Calculated properties

carbon (C) [Fd-3m], pair made of a substitutional magnesium impurity and a substitutional oxygen impurity, charge +1, spin 3/2, about Cs symmetry, nucleus: C with 3 C at 1.50 to 1.51 Å and 1 Mg at 2.04 Å, 4.27 Å from the atom with the most spin | DD-PBE0 on HSE06 geometries (remark: the ground state is unsure) | isotropic ¹³C hyperfine coupling a: 34.9 MHz | axial ¹³C hyperfine coupling b (A∥ = a + 2b): 14.0 MHz | net spin on the atom (in its Voronoi cell): 0.366 electrons
α-quartz SiO2 [P3221], Zr on Si's site next to interstitial Li, in its lowest form at each charge | r2SCAN (remark: not checked against measurements) | relaxation volume (charge +1, Fermi level at the valence band top): 23.2 Å³ | relaxation volume (charge +1, Fermi level at the conduction band bottom): 38.1 Å³ | slope of the formation energy with tensile biaxial strain in the (001) plane (charge +1, Fermi level at the valence band top): -114 meV/% | slope of the formation energy with tensile strain under uniaxial stress along [100] (charge +1, Fermi level at the valence band top, minimum over orientations): -85 meV/% | slope of the formation energy with tensile strain under uniaxial stress along [100] (charge +1, Fermi level at the valence band top, maximum over orientations): 27 meV/%
o-hafnia [Pca2<sub>1</sub>], indium incorporated on the hafnium sublattice, charge +1, spin 1, about C1 symmetry, nucleus: O with 2 Hf at 2.03 to 2.14 Å, 1 O at 2.34 Å and 1 In at 2.44 Å, 2.97 Å from the atom with the most spin | PBEsol on HSE06 geometries (remark: a lower, rearranged state exists; the electron may be partly the host's own) | isotropic ¹⁷O hyperfine coupling a: -11.1 MHz | axial ¹⁷O hyperfine coupling b (A∥ = a + 2b): -32.4 MHz | quadrupole coupling eQVzz/h of ¹⁷O: -7.07 MHz | net spin on the atom (in its Voronoi cell): 0.432 electrons
4H-SiC [P63mc], Rh on Si's site, 4H polytype, charge -2, spin 3/2, on the hexagonal site of Si, about C3v symmetry, nucleus: Rh with 4 C at 2.07 to 2.09 Å, part of the defect and with the most spin | r²SCAN on HSE06 geometries | net spin on the atom (in its Voronoi cell): 1.347 electrons
initially bare Cu(100), after adsorbing 7.9 F per nm², removal of one surface atom as Cu(g), 1.01 nm² cell | RPBE//r²SCAN+rVV10 (remark: not checked against measurements; an upper bound) | removal energy (at the easiest site found, with any ligands taken from the surface): 3.01 eV
niobium phosphide (NbP) [I4<sub>1</sub>md], self-supporting film (orientation (112), thickness 0.66 nm), 6-atomic-layer slab, asymmetric termination, ordered O adsorption on the Nb-terminated top side at a coverage of 3.4 × 10¹⁴ atoms/cm² | r2SCAN | height of O above the film's highest atom: 1.25 Å | shortest distance from adsorbed O to Nb: 1.95 Å
clean Si(111)-2×2 with adatoms, reaction Sb(CH3)3(g) → Sb(CH3)2* + CH3* (dissociative adsorption; Sb(CH3)2 goes to the Si rest atom and CH3 to the Si adatom) at an adatom and the nearest rest atom (bare Si and bare Si), 1.54 nm² cell | HSE06-D3(BJ)//r²SCAN+rVV10 (remark: r2SCAN+rVV10 missed its lab check on barriers; a spin crossing wasn't calculated; the path was followed in a higher electronic state) | transition-state energy (relative to the separated reactants): -0.32 eV | reverse barrier: 2.65 eV
Al<sub>2</sub>O<sub>3</sub>/Si(001) stack, O atom (bonded to 3 Al at 1.80 to 1.90 Å; 1.4 Å from the defect's centre; 4.7 Å into the amorphous Al2O3 from the interface) at an O vacancy (charge +2; 4.3 Å into the amorphous Al2O3 from the interface) in a stack | HSE06 ΔSCF (remark: atoms' shifts narrowly missed their lab check; one small model of the interface; includes a wider rearrangement of the stack; an unsure alignment) | core-level O 1s binding-energy shift (relative to the same atom without the defect): 0.97 eV